r²SCAN+rVV10 gives Cr2SnBi in P-6m2 a largest atomic magnetic moment of 3.40 μB, a magnetization of 0.00 T, a spin polarization ratio at the Fermi energy (absolute value) of 0.00 % and an E(lowest non-FM order) − E(FM) of -259.2 meV per magnetic atom.
PBEsol+DMFT at 600 K, paramagnetic gives rutile NbO2 a m*/m_DFT from DMFT of 1.20, a linear specific-heat coefficient γ (DMFT, per f.u.) of 4.3 mJ/(mol K²), a largest instantaneous local magnetic moment along one axis from DMFT of 1.44 μB, a DMFT long-time local moment along one axis in the paramagnetic state, maximum over sites of 0.14 μB and a PM-state E_gap (DMFT) of 0.0 eV. Experiment gives NbO2 (I41/a) a band gap of 0.88 eV.
HSE06 predicts that chalcopyrite CuAlS2 in I-42d has a calculated Eg of 3.16 eV. When CuAlS2 (I-42d) is measured, the band gap is 3.5 eV (chalcopyrite, direct).
r2SCAN gives BaCrNb4O8 in P4/m a volumetric mass density of 6.55 g/cc, an energy relative to competing phases of 33 meV/atom, a cohesive energy (E_coh) of 6.50 eV atom⁻¹ and a DOS at the Fermi level of 0.10 per eV per atom.